DFT results

PBEsol gives tetragonal SnSrZr2O6 (tin strontium zirconium oxide) in P4/mmm a cell volume per atom of 14 Å3/atom.